Relaxed structures from a DFT study of W substituting for Al at the coincidence interface of RuAl(110) with Si-terminated 3C-SiC(111)

They can include metastable forms and reference structures, such as a clean host or a free molecule. Learned potentials proposed many of the starting structures, and made any amorphous part.

A periodic cell (Al77C80Ru78Si80W), relaxed in r2SCAN with the first 66 atoms held:
316
Lattice="-8.9482 8.4365 0 -5.9655 -12.6547 0 -0.5415 -0.1772 22.9711" pbc="T T T"
Si -8.289 -10.577 20.204
Si -5.266 -9.76 20.234
Si -10.53 -8.459 20.198
Si -4.512 -6.818 20.2
Si -12.781 -6.377 20.186
Si -9.772 -5.571 20.23
Si -6.78 -4.674 20.187
Si -14.988 -4.277 20.176
Si -3.815 -3.89 20.176
Si -11.979 -3.455 20.225
Si -9.026 -2.583 20.207
Si -6.049 -1.75 20.206
Si -3.044 -0.958 20.249
Si -11.249 -0.465 20.199
Si -8.294 0.38 20.213
Si -5.274 1.254 20.211
Si -10.504 2.497 20.154
Si -7.533 3.328 20.23
Si -9.776 5.386 20.202
Si -7.515 -7.658 20.253
C -7.003 -9.369 20.807
C -9.242 -7.257 20.842
C -3.278 -5.556 20.793
C -11.516 -5.171 20.834
C -8.513 -4.281 20.769
C -5.529 -3.414 20.829
C -2.553 -2.675 20.818
C -10.742 -2.168 20.755
C -12.961 -0.067 20.777
C -10.011 0.809 20.804
C -7.011 1.589 20.839
C -9.258 3.713 20.79
C -6.299 4.602 20.774
C -8.579 6.693 20.828
C -6.235 -6.356 20.936
C -13.73 -3.068 20.883
C -7.768 -1.312 20.882
C -4.812 -0.457 20.858
C -1.851 0.372 20.894
C -4.04 2.533 20.858
Ru -6.372 -0.106 22.499
Ru -6.388 -4.475 22.636
Ru -15.377 -4.432 22.608
Ru -3.488 -0.151 22.619
Ru -9.481 -8.559 22.699
Ru -6.478 -8.618 22.744
Ru -3.326 -4.41 22.695
Ru -9.369 -4.341 22.678
Ru -9.439 -0.077 22.74
Al -11.008 1.851 22.734
Al -10.937 -6.439 22.801
Ru -12.351 -4.352 22.76
Al -4.968 -2.362 22.795
Al -2.024 -2.256 22.817
Al -10.909 -2.214 22.808
Al -7.884 -2.237 22.832
Al -7.847 1.945 22.787
Ru -6.439 4.141 22.818
Al -7.944 6.161 22.79
Al -7.885 -10.7 22.891
Al -7.975 -6.51 22.857
Al -4.991 -6.472 22.894
Al -13.923 -2.303 22.874
Ru -12.575 -0.149 22.872
Al -4.851 2.02 22.853
Ru -9.382 3.953 22.886
Al -7.368 -4.18 1.832
Al -4.387 -4.201 1.836
Ru -5.874 -2.081 1.829
Al -4.417 0.024 1.847
Ru -8.897 2.186 1.82
Ru -8.883 6.327 1.836
Ru -5.907 -10.543 1.904
Al -10.32 -8.405 1.906
Al -7.413 -8.404 1.864
Ru -11.858 -6.297 1.897
Ru -8.896 -6.265 1.889
Ru -5.916 -6.299 1.931
Al -13.357 -4.198 1.901
Al -10.402 -4.166 1.916
Ru -11.871 -2.053 1.883
Ru -8.867 -2.082 1.853
Ru -2.931 -2.06 1.862
Al -10.328 0.025 1.909
Al -7.373 0.032 1.858
Al -1.396 0.004 1.887
Ru -11.865 2.109 1.903
Ru -5.877 2.132 1.854
Ru -2.894 2.102 1.905
Al -4.476 -8.415 1.986
Al -10.451 4.258 1.955
Al -7.349 4.254 1.989
Al -7.368 -10.534 4.032
Ru -8.862 -8.415 3.989
Ru -5.924 -8.414 4.022
Al -10.371 -6.295 4.011
Al -7.4 -6.29 4.015
Al -4.402 -6.309 4.039
Ru -14.844 -4.208 3.995
Ru -11.877 -4.184 4.007
Ru -8.872 -4.172 3.976
Ru -5.88 -4.186 3.958
Ru -2.941 -4.191 4.005
Al -13.378 -2.079 4.005
Al -10.377 -2.071 3.976
Al -7.358 -2.074 3.95
Al -4.393 -2.075 4
Al -1.425 -2.087 4
Ru -11.862 0.03 4.022
Ru -8.87 0.037 3.98
Ru -5.888 0.031 3.953
Ru -2.906 0.019 3.985
Al -10.365 2.141 4.012
Al -7.409 2.142 3.979
Al -4.401 2.133 4.004
Ru -8.898 4.246 4.002
Ru -5.878 4.243 3.997
Al -7.4 6.346 3.997
Al -10.363 -8.404 6.077
Al -7.378 -8.417 6.114
Al -4.416 -8.391 6.117
Ru -11.886 -6.284 6.109
Ru -8.864 -6.288 6.11
Ru -5.901 -6.3 6.142
Al -13.373 -4.186 6.111
Al -10.37 -4.189 6.06
Al -7.379 -4.183 6.051
Al -4.405 -4.19 6.114
Ru -11.868 -2.059 6.125
Ru -8.883 -2.064 6.073
Ru -5.888 -2.086 6.087
Al -7.376 0.041 6.066
Al -4.395 0.018 6.067
Al -1.414 0.021 6.112
Al -10.371 0.061 6.089
Ru -5.913 2.14 6.08
Ru -2.899 2.116 6.107
Ru -8.884 2.151 6.148
Al -10.381 4.243 6.119
Al -7.398 4.249 6.072
Ru -8.889 6.346 6.143
Ru -5.881 -10.519 6.164
Ru -2.893 -2.088 6.151
Ru -11.86 2.151 6.161
Al -10.354 -6.309 8.149
Al -7.382 -2.069 8.121
Ru -5.868 0.017 8.148
Al -4.429 2.136 8.102
Al -7.394 -10.541 8.246
Ru -8.871 -8.424 8.169
Ru -14.848 -4.226 8.245
Ru -11.841 -4.179 8.197
Ru -8.882 -4.189 8.157
Ru -5.94 -4.229 8.193
Al -4.392 -2.121 8.227
W -10.354 -2.035 8.206
Ru -2.925 -0.02 8.24
Ru -8.871 0.067 8.203
Al -7.345 2.164 8.24
Ru -8.866 4.266 8.24
Ru -5.921 4.273 8.158
Ru -5.883 -8.381 8.258
Al -7.394 -6.34 8.274
Al -4.432 -6.272 8.291
Ru -2.903 -4.182 8.276
Al -13.344 -2.069 8.28
Al -1.418 -2.09 8.342
Ru -11.869 0.088 8.259
Al -10.362 2.166 8.318
Al -7.411 6.366 8.285
Al -10.395 -8.396 10.107
Al -7.435 -8.501 10.197
Al -7.489 -4.208 10.196
Al -4.516 -4.195 10.158
Al -13.268 -4.12 10.202
Al -10.305 -4.084 10.236
Al -7.257 0.072 10.191
Al -10.258 4.214 10.23
Al -7.347 4.271 10.209
Al -4.435 -8.426 10.298
Ru -11.812 -6.287 10.344
Ru -5.986 -2.106 10.251
Ru -8.8 -2.032 10.322
Al -4.44 -0.13 10.272
Al -10.386 0.092 10.261
Al -1.481 0.05 10.258
Ru -5.71 2.108 10.329
Ru -3.002 2.105 10.339
Ru -5.878 -10.541 10.377
Ru -9.041 -6.278 10.359
Ru -11.823 -2.046 10.446
Ru -8.768 2.081 10.528
Ru -11.966 2.218 10.637
Ru -6.074 -6.299 10.822
Ru -8.822 6.527 10.775
Ru -2.897 -2.295 10.853
Si -10.409 2.402 12.53
Si -8.3 -10.543 12.602
Si -5.368 -9.775 12.594
Si -4.507 -6.831 12.611
Si -12.739 -6.392 12.553
Si -9.752 -5.521 12.582
Si -15.011 -4.198 12.625
Si -11.999 -3.307 12.623
Si -9.054 -2.552 12.647
Si -6.076 -1.664 12.572
Si -11.325 -0.593 12.642
Si -5.359 1.321 12.624
Si -7.62 3.24 12.611
Si -10.573 -8.512 12.669
Si -7.592 -7.587 12.654
Si -6.789 -4.633 12.684
Si -3.856 -3.784 12.652
Si -3.126 -0.779 12.705
Si -8.342 0.474 12.653
Si -9.813 5.429 12.667
C -3.283 -5.51 13.137
C -6.287 -6.357 13.205
C -11.513 -5.072 13.199
C -2.59 -2.524 13.215
C -6.353 4.567 13.249
C -8.527 6.714 13.172
C -7.075 -9.282 13.291
C -9.32 -7.221 13.287
C -8.528 -4.251 13.293
C -5.558 -3.374 13.294
C -13.754 -2.995 13.313
C -7.8 -1.258 13.268
C -4.849 -0.394 13.289
C -13.045 -0.08 13.279
C -1.826 0.418 13.29
C -10.085 0.736 13.307
C -4.066 2.5 13.347
C -9.324 3.754 13.298
C -10.74 -2.18 13.415
C -7.067 1.643 13.382
Si -3.302 -5.542 15.107
Si -11.522 -5.098 15.126
Si -6.322 4.586 15.149
Si -8.542 6.701 15.133
Si -7.063 -9.303 15.175
Si -9.296 -7.216 15.18
Si -6.289 -6.375 15.156
Si -8.537 -4.254 15.175
Si -5.562 -3.397 15.17
Si -13.763 -2.992 15.18
Si -2.6 -2.552 15.162
Si -10.765 -2.162 15.238
Si -7.801 -1.283 15.168
Si -4.831 -0.423 15.175
Si -13.027 -0.062 15.164
Si -1.831 0.403 15.179
Si -10.048 0.773 15.178
Si -7.056 1.651 15.218
Si -4.064 2.501 15.21
Si -9.306 3.748 15.167
C -5.039 -5.111 15.738
C -6.55 -10.999 15.8
C -8.781 -8.892 15.832
C -5.802 -8.058 15.796
C -11.038 -6.792 15.769
C -8.025 -5.957 15.779
C -13.267 -4.699 15.764
C -10.271 -3.866 15.822
C -7.288 -2.987 15.795
C -4.316 -2.13 15.784
C -12.515 -1.742 15.818
C -1.331 -1.312 15.761
C -9.52 -0.893 15.832
C -6.55 -0.039 15.832
C -3.56 0.802 15.823
C -11.783 1.215 15.769
C -8.807 2.059 15.801
C -5.805 2.916 15.82
C -11.045 4.182 15.75
C -8.054 5.013 15.771
Si -6.547 -11.001 17.687
Si -8.779 -8.889 17.713
Si -5.792 -8.067 17.7
Si -11.031 -6.796 17.672
Si -8.026 -5.961 17.688
Si -5.044 -5.119 17.653
Si -13.261 -4.694 17.667
Si -10.271 -3.858 17.707
Si -7.287 -2.993 17.683
Si -4.311 -2.15 17.684
Si -12.506 -1.739 17.698
Si -1.33 -1.323 17.68
Si -9.521 -0.888 17.698
Si -6.546 -0.036 17.709
Si -3.56 0.802 17.706
Si -11.77 1.209 17.666
Si -8.786 2.055 17.683
Si -5.798 2.921 17.694
Si -11.034 4.168 17.659
Si -8.045 5.003 17.675
C -8.277 -10.595 18.324
C -5.287 -9.769 18.323
C -10.517 -8.474 18.303
C -7.511 -7.634 18.341
C -4.55 -6.799 18.301
C -12.775 -6.381 18.292
C -9.768 -5.554 18.32
C -6.771 -4.697 18.287
C -15.005 -4.267 18.291
C -3.815 -3.848 18.276
C -12.017 -3.445 18.314
C -9.009 -2.584 18.315
C -6.038 -1.732 18.321
C -3.063 -0.9 18.336
C -11.255 -0.472 18.293
C -8.277 0.369 18.324
C -5.286 1.23 18.327
C -10.525 2.474 18.271
C -7.534 3.309 18.312
C -9.78 5.421 18.288

A periodic cell (Al77C80Ru78Si80W), relaxed in r2SCAN with the first 66 atoms held:
316
Lattice="-8.9482 8.4365 0 -5.9655 -12.6547 0 -0.5415 -0.1772 22.9711" pbc="T T T"
Si -8.289 -10.577 20.204
Si -5.266 -9.76 20.234
Si -10.53 -8.459 20.198
Si -4.512 -6.818 20.2
Si -12.781 -6.377 20.186
Si -9.772 -5.571 20.23
Si -6.78 -4.674 20.187
Si -14.988 -4.277 20.176
Si -3.815 -3.89 20.176
Si -11.979 -3.455 20.225
Si -9.026 -2.583 20.207
Si -6.049 -1.75 20.206
Si -3.044 -0.958 20.249
Si -11.249 -0.465 20.199
Si -8.294 0.38 20.213
Si -5.274 1.254 20.211
Si -10.504 2.497 20.154
Si -7.533 3.328 20.23
Si -9.776 5.386 20.202
Si -7.515 -7.658 20.253
C -7.003 -9.369 20.807
C -9.242 -7.257 20.842
C -3.278 -5.556 20.793
C -11.516 -5.171 20.834
C -8.513 -4.281 20.769
C -5.529 -3.414 20.829
C -2.553 -2.675 20.818
C -10.742 -2.168 20.755
C -12.961 -0.067 20.777
C -10.011 0.809 20.804
C -7.011 1.589 20.839
C -9.258 3.713 20.79
C -6.299 4.602 20.774
C -8.579 6.693 20.828
C -6.235 -6.356 20.936
C -13.73 -3.068 20.883
C -7.768 -1.312 20.882
C -4.812 -0.457 20.858
C -1.851 0.372 20.894
C -4.04 2.533 20.858
Ru -6.372 -0.106 22.499
Ru -6.388 -4.475 22.636
Ru -15.377 -4.432 22.608
Ru -3.488 -0.151 22.619
Ru -9.481 -8.559 22.699
Ru -6.478 -8.618 22.744
Ru -3.326 -4.41 22.695
Ru -9.369 -4.341 22.678
Ru -9.439 -0.077 22.74
Al -11.008 1.851 22.734
Al -10.937 -6.439 22.801
Ru -12.351 -4.352 22.76
Al -4.968 -2.362 22.795
Al -2.024 -2.256 22.817
Al -10.909 -2.214 22.808
Al -7.884 -2.237 22.832
Al -7.847 1.945 22.787
Ru -6.439 4.141 22.818
Al -7.944 6.161 22.79
Al -7.885 -10.7 22.891
Al -7.975 -6.51 22.857
Al -4.991 -6.472 22.894
Al -13.923 -2.303 22.874
Ru -12.575 -0.149 22.872
Al -4.851 2.02 22.853
Ru -9.382 3.953 22.886
Al -7.368 -4.185 1.831
Al -4.387 -4.205 1.836
Ru -5.878 -2.087 1.835
Al -4.42 0.018 1.849
Ru -8.898 2.18 1.821
Ru -8.883 6.322 1.837
Ru -5.903 -10.546 1.905
Al -10.322 -8.409 1.905
Al -7.413 -8.409 1.864
Ru -11.859 -6.301 1.897
Ru -8.896 -6.27 1.889
Ru -5.915 -6.303 1.931
Al -13.358 -4.201 1.905
Al -10.401 -4.17 1.911
Ru -11.869 -2.058 1.881
Ru -8.862 -2.085 1.851
Ru -2.932 -2.064 1.862
Al -10.329 0.021 1.905
Al -7.372 0.028 1.858
Al -1.395 0.001 1.888
Ru -11.865 2.104 1.904
Ru -5.877 2.127 1.854
Ru -2.899 2.096 1.898
Al -4.475 -8.419 1.989
Al -7.349 4.249 1.989
Al -10.452 4.254 1.954
Al -7.393 -10.542 4.001
Ru -8.867 -8.421 3.985
Ru -5.922 -8.433 4.028
Al -10.375 -6.301 4.009
Al -7.392 -6.304 4.014
Al -4.403 -6.315 4.04
Ru -14.846 -4.205 4.003
Ru -11.874 -4.189 4.004
Ru -8.869 -4.189 3.969
Ru -5.885 -4.192 3.962
Ru -2.941 -4.198 4.005
Al -13.354 -2.086 4.013
Al -10.355 -2.077 3.963
Al -7.38 -2.08 3.981
Al -4.396 -2.084 4.003
Al -1.424 -2.093 4.002
Ru -11.855 0.025 4.021
Ru -8.87 0.04 3.973
Ru -5.894 0.02 3.957
Ru -2.91 0.007 3.984
Al -10.369 2.135 4.015
Al -7.407 2.137 3.979
Al -4.401 2.123 4.004
Ru -8.898 4.24 4.001
Ru -5.878 4.235 3.998
Al -7.402 6.34 3.997
Ru -5.893 -10.527 6.147
Al -10.36 -8.423 6.077
Al -7.389 -8.42 6.106
Al -4.406 -8.394 6.108
Ru -11.878 -6.294 6.111
Ru -8.866 -6.304 6.097
Al -13.364 -4.202 6.1
Al -10.366 -4.198 6.057
Al -7.386 -4.19 6.057
Al -4.404 -4.209 6.114
Ru -11.85 -2.067 6.122
Ru -8.9 -2.078 6.087
Ru -5.884 -2.099 6.096
Al -10.36 0.044 6.1
Al -7.389 0.021 6.073
Al -4.396 0.01 6.067
Al -1.423 0.001 6.112
Ru -8.884 2.149 6.141
Ru -5.917 2.126 6.082
Ru -2.893 2.103 6.106
Al -10.38 4.239 6.12
Al -7.398 4.245 6.07
Ru -5.904 -6.316 6.152
Ru -2.899 -2.102 6.151
Ru -11.853 2.14 6.163
Ru -8.889 6.344 6.151
Al -10.336 -6.34 8.148
Ru -8.899 -4.199 8.139
Al -7.402 -2.087 8.125
Ru -5.864 -0.006 8.149
Al -4.433 2.119 8.105
Al -7.403 -10.56 8.241
Ru -8.86 -8.44 8.169
Ru -11.839 -4.185 8.194
Ru -5.929 -4.245 8.196
W -13.333 -2.078 8.239
Al -4.395 -2.138 8.234
Al -10.355 -2.046 8.238
Ru -2.921 -0.039 8.241
Ru -8.88 0.056 8.198
Al -7.363 2.131 8.24
Ru -8.858 4.266 8.24
Ru -5.922 4.253 8.154
Ru -5.895 -8.385 8.263
Al -7.434 -6.311 8.27
Al -4.417 -6.294 8.294
Ru -14.847 -4.235 8.254
Ru -2.902 -4.2 8.278
Al -1.434 -2.118 8.339
Ru -11.872 0.077 8.264
Al -10.335 2.165 8.32
Al -7.386 6.365 8.28
Al -10.397 -8.426 10.105
Al -7.443 -8.504 10.209
Al -7.508 -4.211 10.178
Al -4.51 -4.211 10.163
Al -13.243 -4.145 10.226
Al -10.286 -4.089 10.214
Al -7.28 0.048 10.183
Al -10.366 0.075 10.248
Al -10.252 4.205 10.23
Al -7.34 4.262 10.208
Al -4.426 -8.424 10.316
Ru -11.801 -6.301 10.342
Ru -8.82 -2.051 10.303
Ru -5.982 -2.116 10.255
Al -4.441 -0.132 10.275
Al -1.495 0.027 10.265
Ru -5.721 2.086 10.325
Ru -2.985 2.091 10.332
Ru -5.884 -10.556 10.379
Ru -9.04 -6.309 10.376
Ru -11.801 -2.061 10.451
Ru -8.763 2.084 10.536
Ru -11.958 2.202 10.636
Ru -6.071 -6.298 10.811
Ru -8.816 6.523 10.769
Ru -2.889 -2.305 10.856
Si -10.404 2.407 12.531
Si -8.306 -10.537 12.603
Si -5.366 -9.766 12.601
Si -4.511 -6.821 12.609
Si -12.736 -6.384 12.554
Si -9.753 -5.512 12.583
Si -15.01 -4.186 12.624
Si -12.003 -3.3 12.629
Si -9.045 -2.539 12.628
Si -6.075 -1.655 12.575
Si -11.322 -0.581 12.639
Si -5.359 1.326 12.622
Si -7.619 3.247 12.615
Si -10.573 -8.496 12.671
Si -7.596 -7.576 12.655
Si -6.791 -4.627 12.675
Si -3.857 -3.779 12.653
Si -3.124 -0.775 12.704
Si -8.339 0.481 12.654
Si -9.814 5.434 12.666
C -3.283 -5.505 13.135
C -6.289 -6.349 13.204
C -11.514 -5.064 13.203
C -2.59 -2.518 13.216
C -8.528 6.722 13.168
C -7.078 -9.275 13.288
C -9.322 -7.21 13.294
C -8.528 -4.241 13.287
C -5.56 -3.369 13.29
C -13.754 -2.986 13.319
C -7.797 -1.249 13.271
C -4.846 -0.387 13.289
C -13.044 -0.07 13.277
C -1.826 0.424 13.291
C -10.082 0.743 13.31
C -4.069 2.511 13.345
C -9.324 3.761 13.3
C -6.353 4.575 13.25
C -10.736 -2.171 13.408
C -7.065 1.65 13.385
Si -3.301 -5.538 15.107
Si -11.521 -5.093 15.127
Si -8.542 6.705 15.133
Si -7.064 -9.297 15.175
Si -9.297 -7.209 15.184
Si -6.291 -6.369 15.155
Si -8.537 -4.247 15.17
Si -5.563 -3.392 15.168
Si -13.764 -2.987 15.183
Si -2.599 -2.548 15.162
Si -10.764 -2.156 15.233
Si -7.799 -1.277 15.167
Si -4.831 -0.418 15.175
Si -13.026 -0.057 15.164
Si -1.831 0.408 15.179
Si -10.047 0.777 15.178
Si -7.056 1.656 15.219
Si -4.065 2.507 15.209
Si -9.305 3.753 15.168
Si -6.322 4.591 15.15
C -5.039 -5.106 15.736
C -6.551 -10.994 15.801
C -8.781 -8.887 15.832
C -5.802 -8.053 15.794
C -11.039 -6.787 15.772
C -8.025 -5.95 15.779
C -13.267 -4.695 15.764
C -10.27 -3.86 15.82
C -7.288 -2.982 15.794
C -4.316 -2.126 15.783
C -12.514 -1.737 15.817
C -1.33 -1.308 15.761
C -9.52 -0.889 15.832
C -6.549 -0.034 15.833
C -3.559 0.807 15.822
C -11.782 1.219 15.769
C -8.806 2.063 15.802
C -5.805 2.921 15.821
C -11.045 4.185 15.751
C -8.054 5.018 15.771
Si -6.547 -10.998 17.687
Si -8.779 -8.886 17.713
Si -5.792 -8.064 17.699
Si -11.031 -6.793 17.674
Si -8.026 -5.958 17.688
Si -5.044 -5.116 17.652
Si -13.261 -4.691 17.667
Si -10.27 -3.855 17.706
Si -7.287 -2.99 17.682
Si -4.312 -2.148 17.684
Si -12.505 -1.736 17.698
Si -1.33 -1.32 17.68
Si -9.521 -0.885 17.698
Si -6.545 -0.033 17.709
Si -3.56 0.805 17.706
Si -11.77 1.211 17.666
Si -8.786 2.058 17.683
Si -5.798 2.924 17.695
Si -11.034 4.171 17.66
Si -8.045 5.006 17.675
C -8.277 -10.593 18.324
C -5.286 -9.767 18.322
C -10.517 -8.471 18.303
C -7.511 -7.632 18.341
C -4.55 -6.796 18.301
C -12.776 -6.378 18.292
C -9.768 -5.551 18.32
C -6.771 -4.695 18.287
C -15.006 -4.265 18.291
C -3.815 -3.846 18.276
C -12.016 -3.442 18.313
C -9.008 -2.582 18.315
C -6.038 -1.73 18.321
C -3.063 -0.898 18.336
C -11.255 -0.47 18.293
C -8.277 0.371 18.324
C -5.286 1.232 18.327
C -10.525 2.476 18.271
C -7.534 3.311 18.312
C -9.78 5.423 18.288
